Computed values

bare (100) face of TiN, reaction [C5H9O2]* + Mo(CO)6 → [C5H9O2]Mo(CO)5* + CO at a full inhibitor layer of pivalic acid (bound by tBuCOOH → C5H9O2* + ½ H2; 3.9 per nm²), less one molecule per cell,, lateral cell area: 1.78 nm² / rev-vdW-DF2//r2SCAN+rVV10 (remark: not checked against measurements; from a constrained structure, not a true saddle; its electronic state is in doubt) / activation barrier (from the adsorbed state) 4.89 eV
aminated monoclinic HfO2(001) with 3.8 × 10¹⁴ cm⁻² bridging NH2 and 3.8 × 10¹⁴ cm⁻² bridging OH, reaction O-H* + Ru(EtCp)2 → O-Ru(EtCp)* + EtCpH (Ru(EtCp)2 = bis(ethylcyclopentadienyl)ruthenium), lateral cell area: 1.06 nm² / optB88-vdW//r2SCAN+rVV10 (remark: r2SCAN+rVV10 missed its lab check on barriers; a higher saddle may lie on the way; crowded by its periodic images; the slab has a lower form) / activation barrier (from the adsorbed state) 2.25 eV / transition-state energy (relative to the separated reactants) 1.12 eV